DFT results

* CoNi3Si4 [Pmc21]: PBEsol density of states within about 0.4 eV of the Fermi level 0.285 states/eV per atom